With transition-state theory on optB88-vdW//r²SCAN+rVV10, we obtain for pivalic acid adsorbed on amorphous Si3N4 with 4.3 NH2 and 4.3 NH per nm² (1.16 nm² cell, gas at 10 Pa) (remark: not checked against measurements; one patch of a glass that a learned potential made; the slab has a lower form) a log₁₀ of the equilibrium fractional surface coverage of the undissociated molecule at 250 °C, reactions excluded of -3.2. With transition-state theory on HSE06-D3(BJ)//r²SCAN+rVV10, we obtain for bis(ethylcyclopentadienyl)ruthenium adsorbed on a full inhibitor layer of benzotriazole (bound by benzotriazole + OH* → C6H4N3* + H2O; 2.1 per nm²), less one molecule per cell, on amorphous SiO2 with 4.1 OH per nm² (1.45 nm² cell, gas at 10 Pa) (remark: not checked against measurements; a better pose may have been missed; one patch of a glass that a learned potential made; the reference layer relaxed to a lower form; the slab has a lower form; with estimated vibrations) a log₁₀ of the equilibrium fractional surface coverage of the undissociated molecule at 250 °C, reactions excluded of -6.2. With transition-state theory on optB88-vdW//r²SCAN+rVV10, we obtain for trichloro(cyclopentadienyl)hafnium adsorbed on a full inhibitor layer of acetic acid (bound by AcOH → C2H3O2* + ½ H2; 7.4 per nm²) on pristine W(110) (1.48 nm² slab cell, gas phase at 10 Pa) (remark: not checked against measurements; with estimated vibrations) a log₁₀ of the equilibrium fractional surface coverage of the undissociated molecule at 250 °C, reactions excluded of -8.1. Calculations on tricarbonyl(1,3-cyclohexadiene)ruthenium adsorbed on a full inhibitor layer of 3-hexyne (bound by hexyne → C6H9* + ½ H2; 3.2 per nm²), less one molecule per cell, on bare Ru(0001) (1.57 nm² cell, gas at 10 Pa) with transition-state theory on r²SCAN+rVV10 (remark: not checked against measurements; it binds more strongly between the inhibitors; with estimated vibrations) yield a log₁₀ of the equilibrium fractional surface coverage of the undissociated molecule at 250 °C, reactions excluded of -9.3. With transition-state theory on optB88-vdW//r²SCAN+rVV10, we obtain for trimethylindium adsorbed on a full inhibitor layer of butanethiol (bound by BuSH → C4H9S* + ½ H2; 5.9 per nm²), less one molecule per cell, on pristine Mo(110) (1.54 nm² slab cell, gas phase at 10 Pa) (remark: not checked against measurements; with estimated vibrations) a log₁₀ of the equilibrium fractional surface coverage of the undissociated molecule at 250 °C, reactions excluded of -7.5. With transition-state theory on optB88-vdW//r²SCAN+rVV10, we obtain for MoO2Cl2 adsorbed on a full inhibitor layer of acetylacetone (enol) (bound by Hacac + OH* → C5H7O2* + H2O; 3.6 per nm²), less one molecule per cell, on amorphous Al2O3 with 7.2×10¹⁴ OH/cm² (1.11 nm² slab cell, gas phase at 10 Pa) (remark: not checked against measurements; it binds more strongly between the inhibitors; one patch of a glass that a learned potential made; rates may be too high at low temperature; the slab has a lower form; with estimated vibrations) a log₁₀ of the equilibrium fractional surface coverage of the undissociated molecule at 400 °C, reactions excluded of -9.8. Calculations on tricarbonyl(2,3-dimethylbutadiene)ruthenium adsorbed on a full inhibitor layer of acetic acid (bound by AcOH → C2H3O2* + ½ H2; 6.7 per nm²), less one molecule per cell, on bare Cu(111) (1.48 nm² cell, gas at 10 Pa) with transition-state theory on r²SCAN+rVV10 (remark: not checked against measurements; the inhibitors move aside, over an unknown barrier; with estimated vibrations) yield a log₁₀ of the equilibrium fractional surface coverage of the undissociated molecule at 250 °C, reactions excluded of -9.3. With transition-state theory on rev-vdW-DF2//r²SCAN+rVV10, we obtain for bis(ethylbenzene)molybdenum adsorbed on a full inhibitor layer of butanethiol (bound by BuSH → C4H9S* + ½ H2; 5.6 per nm²) on clean (100) surface of TiN (1.78 nm² slab cell, gas phase at 10 Pa) (remark: not checked against measurements; a structure isn't fully relaxed; its electronic state is in doubt; the reference layer relaxed to a lower form; with estimated vibrations) a log₁₀ of the equilibrium fractional surface coverage of the undissociated molecule at 250 °C, reactions excluded of -10.1.